compound & case & theory & density of states within about 0.4 eV of the Fermi energy [states/eV per atom] \\
\hline
A15 Nb$_3$Bi & substitutional Pb impurity at the Bi site, 1 of 8 replaced & optPBE-vdW & 0.832 \\